Q: What does r²SCAN+SOC give for Zn₂FeMn (I4/mmm)?
A: The manganese orbital moment m_orb for S ∥ c is 0.011 μB, the iron orbital moment m_orb for S ∥ c is 0.053 μB, the zinc orbital moment m_orb for S ∥ c is -0.002 μB, the orbital moment per Mn atom (M ∥ a) is 0.007 μB, the orbital moment per Fe atom (M ∥ a) is 0.054 μB and the orbital moment per Zn atom (M ∥ a) is -0.003 μB.

Task: estimate the r²SCAN+SOC result for RbGeVSe₃ (P2₁/m).
Answer: vanadium orbital moment m_orb for S ∥ c -0.016 μB

Task: estimate the r²SCAN+SOC result for GaMn₃Cr₂ (P4/mmm).
Answer: chromium orbital moment m_orb for S ∥ c -0.017 μB, gallium orbital moment m_orb for S ∥ c -0.004 μB, orbital moment per Cr atom (M ∥ a) -0.016 μB and orbital moment per Ga atom (M ∥ a) -0.001 μB

Task: estimate the r²SCAN+SOC result for MnCsS₂ (C2/m).
Answer: Mn orbital moment for magnetization along [1 0 −0.88] -0.003 μB and Mn orbital moment for magnetization along [0.42 0 1] 0.008 μB

Q: What does r²SCAN+SOC give for CrPd5Cu4 (P4/mmm)?
A: The chromium orbital moment m_orb for S ∥ c is 0.004 μB and the orbital moment per Cr atom (M ∥ a) is 0.011 μB.

Q: What does r²SCAN+SOC give for CrCaF₄ (I4/mcm)?
A: The chromium orbital moment m_orb for S ∥ c is -0.010 μB.

Q: What does r²SCAN+SOC give for Gd₂CF₂ (P3̄m1)?
A: The Gd orbital moment for magnetization along [0.07 0.14 1] is 0.015 μB and the orbital moment per Gd atom (M ∥ a) is 0.013 μB.

Q: What does r²SCAN+SOC give for SnTiFe₂ (P4/mmm)?
A: The iron orbital moment m_orb for S ∥ c is 0.069 μB, the titanium orbital moment m_orb for S ∥ c is -0.019 μB, the orbital moment per Fe atom (M ∥ a) is 0.059 μB, the orbital moment per Ti atom (M ∥ a) is -0.032 μB and the orbital moment per Sn atom (M ∥ a) is 0.004 μB.

Task: estimate the r²SCAN+SOC result for MnZnBaSe₃ (Cmcm).
Answer: orbital moment per Mn atom (M ∥ a) 0.012 μB and Mn orbital moment for magnetization along the b axis 0.012 μB

Task: estimate the r²SCAN+SOC result for Gd(NO₃)₃·6H₂O (P1̄).
Answer: Gd orbital moment for magnetization along [0.18 −0.04 1] 0.014 μB and Gd orbital moment for magnetization along [1 −0.43 0.05] 0.014 μB

Q: What does r²SCAN+SOC give for CrB (Cmcm)?
A: The Cr orbital moment for magnetization along [0 0.40 1] is -0.002 μB and the Cr orbital moment for magnetization along [0 −0.34 1] is -0.002 μB.

Q: What does r²SCAN+SOC give for GaCo₂Sc₂ (Immm)?
A: The scandium orbital moment m_orb for S ∥ c is -0.002 μB and the cobalt orbital moment m_orb for S ∥ c is 0.048 μB.

Task: estimate the r²SCAN+SOC result for Co₆MoTa (P6̄m2).
Answer: orbital moment μ_L of Ta with magnetisation parallel to [210] -0.002 μB and orbital moment μ_L of Mo with magnetisation parallel to [210] -0.004 μB

Q: What does r²SCAN+SOC give for Al₃FeHf₂ (P6₃/mmc)?
A: The hafnium orbital moment m_orb for S ∥ c is -0.014 μB and the orbital moment μ_L of Hf with magnetisation parallel to [120] is -0.017 μB.

Q: What does r²SCAN+SOC give for RuNiCoW (Pmmm)?
A: The W orbital moment for magnetization along the b axis is -0.015 μB.

Q: What does r²SCAN+SOC give for Ga₅CrTi₆ (Immm)?
A: The chromium orbital moment m_orb for S ∥ c is -0.013 μB and the Cr orbital moment for magnetization along the b axis is -0.017 μB.

Task: estimate the r²SCAN+SOC result for IrNiCrW (Pmmm).
Answer: orbital moment per Ir atom (M ∥ a) 0.001 μB

Q: What does r²SCAN+SOC give for TiNi4P2 (P42/mnm)?
A: The titanium orbital moment m_orb for S ∥ c is 0.006 μB.

Task: estimate the r²SCAN+SOC result for Cu2MnSe4 (Imma).
Answer: manganese orbital moment m_orb for S ∥ c 0.025 μB

Task: estimate the r²SCAN+SOC result for Nb2Fe3Ni (P63/mmc).
Answer: iron orbital moment m_orb for S ∥ c 0.054 μB and orbital moment per Fe atom (M ∥ a) 0.048 μB

Q: What does r²SCAN+SOC give for AlFeF₆ (R3̄)?
A: The iron orbital moment m_orb for S ∥ c is 0.010 μB and the orbital moment per Fe atom (M ∥ a) is 0.011 μB.

Task: estimate the r²SCAN+SOC result for Fe₈WSc₃ (R3m).
Answer: tungsten orbital moment m_orb for S ∥ c 0.090 μB and orbital moment per W atom (M ∥ a) 0.090 μB

Q: What does r²SCAN+SOC give for CrTaSi (Pnma)?
A: The tantalum orbital moment m_orb for S ∥ c is -0.008 μB, the chromium orbital moment m_orb for S ∥ c is 0.003 μB, the orbital moment per Ta atom (M ∥ a) is -0.001 μB and the orbital moment per Cr atom (M ∥ a) is 0.001 μB.

Task: estimate the r²SCAN+SOC result for MnMgLaGe₂ (I4̄m2).
Answer: manganese orbital moment m_orb for S ∥ c 0.017 μB, germanium orbital moment m_orb for S ∥ c 0.003 μB, orbital moment per La atom (M ∥ a) -0.013 μB, orbital moment per Mn atom (M ∥ a) 0.014 μB and orbital moment per Ge atom (M ∥ a) 0.001 μB